First-principles data

Task: estimate the r2SCAN meta-GGA result for the (110) face of WCaBa$_2$O$_6$ (I4/m) (a half layer of Ba termination above O).
Answer: Δz of surface Ba (positive away from the slab center) -0.41 Å

Q: What does r2SCAN meta-GGA give for the (10-11) face of omega-Hf (Hf termination above Hf and Hf)?
A: The Δz of surface Hf (positive away from the slab center) is -0.01 Å.

Task: estimate the r2SCAN meta-GGA result for the (001) surface of LaMgPdGe2 (I-4m2) (ending in half a plane of La over Ge).
Answer: Δz of surface La (positive away from the slab center) -0.36 Å

Task: estimate the r2SCAN meta-GGA result for the (102) face of Ca$_4$CN$_4$ (Pnma) (N (out of CaN$_2$) termination above C (out of CaC), Ca (out of CaC), CaN, CaCN$_2$, CaN (out of CaN$_2$) and N).
Answer: Δz of surface N (positive away from the slab center) -1.58 Å

Q: What does r2SCAN meta-GGA give for the (011) face of Zn$_2$Nd (Imma) (NdZn termination above Zn)?
A: The Δz of surface Zn (positive away from the slab center) is -0.22 Å and the Δz of surface Nd (positive away from the slab center) is 0.00 Å.

Task: estimate the r2SCAN meta-GGA result for the (01-12) face of ordered Ge$_{0.5}$Si$_{0.5}$O$_2$ (P3$_1$21) (O termination above O).
Answer: Δz of surface O (positive away from the slab center) -0.95 Å

Q: What does r2SCAN+rVV10 give for the (001) surface of AgIn3P2Se2 (P-4m2) (ending in half a plane of Ag over Se)?
A: The Δz of surface Ag (positive away from the slab center) is -1.32 Å.

Task: estimate the r2SCAN meta-GGA result for the (110) face of α-Mg$_2$P$_2$O$_7$ (O termination above 3 O).
Answer: Δz of surface O (positive away from the slab center) -0.48 Å

Task: estimate the r2SCAN meta-GGA result for the (001) face of PdCoP (P4/nmm) (Pd termination above P).
Answer: Δz of surface Pd (positive away from the slab center) -0.21 Å

Q: What does r2SCAN meta-GGA give for the (110) surface of L12 FeNi3 (Pm-3m) (ending in half a plane of Ni over FeNi)?
A: The Δz of surface Ni (positive away from the slab center) is -0.14 Å.

Task: estimate the r2SCAN meta-GGA result for the (001) face of SnPdNd (Pnma) (Nd termination above PdSn).
Answer: Δz of surface Nd (positive away from the slab center) -0.33 Å

Q: What does r2SCAN+rVV10 give for the (10-14) face of NdNaSe$_2$ (R-3m) (NdNaSe2 termination above NdNaSe2)?
A: The Δz of surface Se (positive away from the slab center) is 0.04 Å, the Δz of surface Na (positive away from the slab center) is -0.02 Å and the Δz of surface Nd (positive away from the slab center) is -0.16 Å.